Calculated properties

Task: estimate the r2SCAN result for Cd5S2Se2Te(100) surface in I-4m2, no. 119 (t_film = 6.5 Å).
Answer: γ_surf 0.39 J m⁻²

Task: estimate the PBE result for Bi2Te3-type In2Te3(11-20) surface (t_film = 6.4 Å).
Answer: γ_surf 0.33 J m⁻²

Task: estimate the PET-OMat-S (machine-learned potential) result for GeSiW(001) surface in Cmcm, no. 63 (t_film = 4.6 Å).
Answer: γ_surf 1.64 J m⁻²

Task: estimate the LDA result for Mg4SeTe3(010) surface in Cm, no. 8 (t_film = 4.5 Å) (remark: doubtful: it includes the strain energy of another functional's geometry).
Answer: γ_surf 0.40 J m⁻²

Q: What does BLYP give for the (010) facet of demicheleite-(I) (BiIS) in Pnma, no. 62 (t_film = 6.3 Å) (remark: doubtful: it includes the strain energy of another functional's geometry)?
A: The γ_surf is 0.27 J m⁻².

Task: estimate the PBEsol result for Hg2S4SeZn3(11-20) surface in R3m, no. 160 (t_film = 4.0 Å).
Answer: γ_surf 0.26 J m⁻²

Task: estimate the PBEsol result for BiSb3Te6(010) surface in Cm, no. 8 (t_film = 6.4 Å).
Answer: γ_surf 0.41 J m⁻²

Task: estimate the PBEsol result for O3ScY(100) surface in C2/m, no. 12 (t_film = 11.6 Å).
Answer: γ_surf 0.85 J m⁻²

Q: What does PBE give for rock salt PbTe(001) surface in Fm-3m, no. 225 (t_film = 9.6 Å) (remark: doubtful: it includes the strain energy of another functional's geometry)?
A: The γ_surf is 0.19 J m⁻².

Q: What does PBE give for corundum-type O3Ti2(0001) surface (t_film = 4.7 Å)?
A: The γ_surf is 1.05 J m⁻².

Task: estimate the LDA result for CSi3(11-20) surface in R3m, no. 160 (t_film = 4.9 Å) (remark: doubtful: it includes the strain energy of another functional's geometry).
Answer: γ_surf 1.28 J m⁻²

Q: What does PBEsol give for the (111) surface of Co in Fm-3m (6.1 Å film) (remark: doubtful: it includes the strain energy of another functional's geometry)?
A: The γ_surf is 2.50 J m⁻².
Experimentally, Co (Fm-3m) has a mean surface energy of 2.282 J/m² (high temperature, near melting point).

Q: What does PBE give for the (110) facet of osbornite (NTi) (t_film = 6.0 Å)?
A: The γ_surf is 2.69 J m⁻².

Task: estimate the PBE result for CGe3(11-20) surface in P-6m2, no. 187 (t_film = 3.6 Å).
Answer: γ_surf 0.19 J m⁻²

Task: estimate the PBEsol result for GeMnPd(10-10) surface in P-62m, no. 189 (t_film = 10.2 Å).
Answer: γ_surf 1.61 J m⁻²

Task: estimate the PET-OMat-S (machine-learned potential) result for Ni5Pd2(100) surface in C2/m, no. 12 (t_film = 8.0 Å).
Answer: γ_surf 2.16 J m⁻²